Simulation summary

Crystal & System & Functional & Remark & Result \\
\hline
P42/nmc tetragonal HfO$_{2}$, Sr on 3.12% of cation sites, compensating O vacancies on 1.56% of O sites & in-plane lattice fixed to the polar phase's (001) plane at -3% biaxial strain, most stable orientation of this phase, one Hf$_{31}$SrO$_{63}$ special quasirandom structure & HSE06 on r²SCAN+rVV10 geometries & the same calculation in r2SCAN+rVV10 missed its lab check; the tetragonal cell is distorted, and is tetragonal only on average & ΔE vs. polar Pca21 film 9.4 meV per formula unit \\
amorphous 3:1:2 indium-gallium-zinc oxide & O atom (bonded to 1 In, 2 Ga and 1 Zn; to 2 In and 2 Zn without the defect; 2.40 Å from the defect) at interstitial H (charge -1; as H on metal; nearest metals Zn at 1.8 Å, In at 1.9 Å, Zn at 2.5 Å, In at 2.7 Å and Ga at 3.3 Å) & LAK on r²SCAN geometries & such values missed their lab check; a learned potential made the glass; usually not the lowest form at this charge; includes a lasting rearrangement of the glass; the sign means little, as η is near 1 & C_Q(¹⁷O) -1.59 MHz \\
Si & N interstitial, N↑ − N↓ equivalent to 1 μB at q = 0 and 0 μB at q = -1, higher-lying local minimum at q = 0 & HISS & - & configuration-coordinate difference ΔQ between the q = 0 and q = -1 equilibrium geometries 1.73 amu^½ Å; largest atom displacement on changing charge state, 0/-1 0.31 Å \\
amorphous InGaZnO4 with 6.9 OH per nm² & reaction O-SiHCl2* + H2O → O-SiHCl(OH)* + HCl (co-reactant's ligand exchange; following O-H* + SiHCl3 → O-SiHCl2* + HCl; the grafted Si is bonded to one O of the surface), 1.16 nm² cell & r²SCAN+rVV10 & one patch of a glass that a learned potential made & change in the pre-reaction adsorption energy on including ZPE 0.13 eV; difference in zero-point energy between the separated products and the separated reactants (products minus reactants) -0.05 eV \\